Computed values

r2SCAN gives Pd4In3Al [P4/mmm] a volume of 17 Å³ per atom.
MS-B86bl predicts that the Va_Ti^{0} defect in ZrTiCu2Si4 [P4mm] (32-atom cell, from the pure elements) (remark: doubtful: it includes the strain energy of another functional's geometry) has a formation energy of 3.7 eV.
BEEF-vdW gives the Va_N^{0} defect (site 3 of 3) in Ta4WC2N3 [P3m1] (40-atom cell, from the pure elements) (remark: doubtful: it includes the strain energy of another functional's geometry) a formation energy of 4.0 eV.
HISS gives Cu substituting for Co (site 1 of 2) in Y5Co2Si [Fmmm] (1 in 8) (remark: doubtful: it relaxed to a cell whose proportions differ from the given one's by over 8%) a density of states within about 0.4 eV of the Fermi level of 0.619 states/eV per atom.
r²SCAN+SOC gives the Si_Ge defect in TiVGe [P4/nmm] (1 in 8) a density of states within about 0.4 eV of the Fermi level of 0.565 states/eV per atom.
LDA gives ScIrCoGa [F-43m] a density of states within about 0.2 eV of the Fermi level of 0.277 states/eV per atom and a mean Fermi velocity of 3.191 10⁵ m/s.
PBEsol predicts that SrCaAg2O4 [P-1] has an electron effective mass of 0.31 electron masses.
MS-B86bl predicts that the (11-20) surface of Sc2AsTe [R-3m] (13.8 Å film) has a work function of 3.3 eV.
r2SCAN predicts that TiMo11 [C2/m] has a lattice constant a of 4.456 Å, a lattice constant b of 13.35 Å and a lattice constant c of 6.298 Å.
MACE-MPA-0 (machine-learned potential) predicts that the Va_O^{0} defect (next to 3 Mg and 1 Zn) in MgZnO2 [P-421m] (32-atom cell, from the pure elements) has a formation energy of 6.0 eV.
r2SCAN predicts that Te2SeSO8 [Cm] has a mean distance from S to its 3 nearest neighbours of 1.548 Å and a mean distance from Se to its 3 nearest neighbours of 1.719 Å.
r2SCAN predicts that a film with its surfaces parallel to the (001) planes of EuVO4 (about 11 Å thick, with Se for the outermost O) (remark: doubtful: the cell isn't fully relaxed) has a magnetic moment of 1.2 μB per atom.
HISS predicts that a (10-10) film of Y3PTe2 (about 11 Å thick (on the ordered crystal's own axes), with Se for the outermost Te) has a calculated band gap of 0.0 eV.
r2SCAN gives a (110)-oriented Ba2MgAu surface [P4/mmm] (8.5 Å film) a mean distance to the nearest neighbour of 3.445 Å, a distance between the film's outermost nuclei of 5.902 Å and a shortest distance between two atoms of 3.260 Å.
HSE06 gives a film with its surfaces parallel to the (100) planes of Rh4NiZn (about 13 Å thick (on the ordered crystal's own axes)) a density of states within about 0.2 eV of the Fermi level of 0.749 states/eV per atom.
PBEsol predicts that the Va_Cu^{0} defect (site 3 of 3) in RuCu3Al6 [P3m1] (40-atom cell, from the pure elements) has a formation energy of 1.5 eV.
PBEsol gives Y2Pt3AlGe4 [P-4m2] a density of states within about 0.4 eV of the Fermi level of 0.278 states/eV per atom.
r2SCAN predicts that the Al_Hg defect (site 1 of 2) in CdHgSe2 [P1] (1 in 8) has a substitution energy of -1.2 eV.
revTPSS predicts that Cr3Si [Pm-3n] has a density of states within about 0.4 eV of the Fermi level of 0.678 states/eV per atom.
PBEsol predicts that VCrGe2O8 [Imm2] has a formation energy of -1.9 eV per atom.
SevenNet-0 (machine-learned potential) gives Co5Pd3 [Amm2] a transverse speed of sound in a polycrystal of 2.088 km/s and an elastic Debye temperature of 299.4 K.
OFR2 gives the Nb_Hf defect (site 1 of 2) in Hf2ZrTaS8 [P2/m] (1 in 4) a density of states within about 0.4 eV of the Fermi level of 0.376 states/eV per atom.
HSE06 predicts that the Va_Ga^{0} defect (site 1 of 3) in Y2CoNi3Ga4 [P-4m2] (30-atom cell, from the pure elements) (remark: doubtful: it includes the strain energy of another functional's geometry) has a formation energy of 1.9 eV.
r2SCAN predicts that CrFe3Co4 [Fmm2] (remark: doubtful) has a magnetic moment of 1.3 μB per atom.